Computed values

We ran r²SCAN on La$_{2}$NiPd$_{3}$Al$_{4}$ intermetallic (P-4m2) and found that its calculated band gap E$_{g}$ is 0.0 eV.
We ran HSE on ordered Cs$_{0.75}$Na$_{0.25}$O$_{2}$ (I-42m) and found that its calculated band gap E$_{g}$ is 2.5 eV.
We ran HSE on Mn3PtO8 (R-3m) and found that its calculated band gap E$_{g}$ is 2.6 eV.
When the rhodium copper silicide RhCuSi (P4/nmm) is calculated with HSE, the calculated band gap E$_{g}$ is 0.0 eV.
We ran HSE on Mn$_{3}$V$_{2}$Si$_{3}$O$_{12}$ (P-1) and found that its calculated band gap E$_{g}$ is 3.0 eV.
When the barium tantalum sulfide Ba$_{3}$Ta$_{2}$S$_{7}$ (Cmmm) is calculated with HSE, the calculated band gap E$_{g}$ is 0.0 eV.
We ran HSE on NaThON (R-3m) and found that its calculated band gap E$_{g}$ is 2.4 eV.
We ran HSE on the yttrium manganese chloride YMnCl$_{6}$ (C2) and found that its calculated band gap E$_{g}$ is 1.4 eV.
When the magnesium ruthenium oxide MgRu$_{2}$O$_{6}$ (P4$_{2}$/mnm) is calculated with HSE, the calculated band gap E$_{g}$ is 1.3 eV.
When C$_{13}$H$_{9}$NO$_{2}$ (P2$_{1}$) is calculated with HSE, the calculated band gap E$_{g}$ is 3.6 eV.
We ran HSE on EuAg2SiSe4 (I222) and found that its calculated band gap E$_{g}$ is 0.9 eV.
When Na$_{7}$O$_{2}$I$_{2}$Cl (I4/mmm) is calculated with HSE, the calculated band gap E$_{g}$ is 3.6 eV.
We ran HSE on BaBi(SeO$_{3}$)$_{2}$Cl (Cmc2$_{1}$) and found that its calculated band gap E$_{g}$ is 5.0 eV.
When PuAuSbH (P4/nmm) is calculated with HSE, the calculated band gap E$_{g}$ is 0.0 eV.
We ran r²SCAN on ordered Cs$_{0.5}$K$_{1.5}$CdSn (Pm) and found that its calculated band gap E$_{g}$ is 0.3 eV.
We ran HSE on the rubidium copper chloride Rb$_{2}$CuCl$_{5}$ (I4mm) and found that its calculated band gap E$_{g}$ is 1.1 eV.
When GdI$_{3}$·9H$_{2}$O (Pmmn) is calculated with HSE, the calculated band gap E$_{g}$ is 5.3 eV.
When C$_{16}$H$_{8}$N$_{2}$ (P-1) is calculated with r2SCAN+rVV10, the calculated band gap E$_{g}$ is 1.5 eV.
When the strontium silver scandium selenide SrAgScSe$_{3}$ (C2/m) is calculated with HSE, the calculated band gap E$_{g}$ is 1.2 eV.
We ran HSE on Cs3Cm(PO4)2 (P-3m1) and found that its calculated band gap E$_{g}$ is 6.1 eV.
We ran HSE on C$_{15}$H$_{12}$N$_{4}$O (P-1) and found that its calculated band gap E$_{g}$ is 3.2 eV.
When Nb$_{2}$RhIr$_{9}$ intermetallic (P4/mmm) is calculated with HSE, the calculated band gap E$_{g}$ is 0.0 eV.
When RbLuPo$_{2}$ (R-3m) is calculated with HSE, the calculated band gap E$_{g}$ is 1.8 eV.
We ran HSE on LiZnBO$_{3}$ (P-1) and found that its calculated band gap E$_{g}$ is 5.5 eV.